Simulation summary

## TlSm$_2$Te (space group Cmcm, no. 63)
hybrid DFT (HSE06) results
remark: 4f moments left out
magnetic moment: 0.0 μB per atom

## BaSrZrNbO6 (space group F-43m)
hybrid DFT (HSE06) results
calculated band gap: 0.0 eV

## GaFe$_4$Mn (space group P$\bar{1}$, no. 2)
r2SCAN, with independent particles results
film's extinction coefficient k at 193 nm: 1.59
film's refractive index n at 193 nm: 1.60

## ThZnGe2 (space group I4/mmm)
r2SCAN+rVV10 results
magnetic moment: 0.0 μB per atom

## tetragonal strontium molybdate, temperature: 300, grain: 20
Boltzmann equation in PBEsol results
mean lattice thermal conductivity at 300 K by the Boltzmann equation in PBEsol: 3.07 W/(m K)
lattice thermal conductivity in its worst direction at 300 K by the Boltzmann equation in PBEsol: 2.82 W/(m K)
ratio of the best direction's lattice thermal conductivity to the worst's at 300 K by the Boltzmann equation in PBEsol: 1.13
mean width of the phonons, as a share of their frequency, at 300 K by the Boltzmann equation in PBEsol: 2.52 %
share of the lattice thermal conductivity that is tunnelling between modes at 300 K by the Boltzmann equation in PBEsol: 9.38 %
mean lattice thermal conductivity in grains of 20 nm at 300 K by the Boltzmann equation in PBEsol: 1.85 W/(m K)
experimental value: thermal conductivity 0.04 W/(cm K), or 4 W/(m K) (scheelite, single crystal, along a)

## MnNi6As (space group Fm-3m)
r2SCAN+rVV10, for the best-conducting or the mean polarisation results
remark: above a zero of ε1 at 0.53 eV that is too damped to count
energy of the lowest plasmon for the best-conducting or the mean polarisation: 17.23 eV

## Tl$_2$Hg$_4$Na$_3$ (space group Cccm, no. 66)
DFT (r2SCAN) results
phonon-limited resistivity at 300 K along the best direction in r2SCAN: 15.83 μΩ cm

## Na5Ag2Tl5 (space group R-3m)
r2SCAN, with independent particles results
film's extinction coefficient k at 365 nm: 2.61
film's refractive index n at 365 nm: 1.20

## Ag$_6$BaGe$_2$ (space group P4/mmm, no. 123), (112) facet
r2SCAN+rVV10 results
surface energy: 1.0 J/m²

## V$_2$MgO$_5$ (space group Cmcm, no. 63)
r2SCAN+U results
calculated Kane energy of the transition across the least direct gap: 0.00 eV
calculated height of the onset of absorption above the band gap: 0.17 eV
birefringence at 589 nm: 0.245
refractive index at 589 nm: 2.14

## LiGeSbSe$_3$ (space group P3m1, no. 156)
r2SCAN+rVV10 results
shear modulus: 25 GPa
Young's modulus: 64 GPa

## Ti$_3$MgLa$_2$Ca$_2$O$_{12}$ (space group P1, no. 1)
DFT (r2SCAN) results
bulk modulus: 159 GPa

## wurtzite-derived zinc silicon nitride
r2SCAN with the gap of HSE06, with independent particles results
highest principal refractive index at 532 nm: 2.16

## Zn$_{10}$Fe$_3$ (space group Fmm2, no. 42)
phonons alone in PBEsol, with the spins held in order, at 300 K results
phonon-limited mean free path of electrons at 300 K: 5.8 nm
phonon-limited resistivity at 300 K: 48.70 μΩ cm

## W$_4$Ti (space group C2/m, no. 12), (111) facet
DFT (r2SCAN) results
surface energy: 3.2 J/m²

## Ce$_7$La$_4$O$_{20}$ (space group P$\bar{1}$, no. 2)
DFT (r2SCAN) results
density: 6.59 g/cm³
energy above competing phases: -8 meV/atom
cohesive energy: 6.95 eV/atom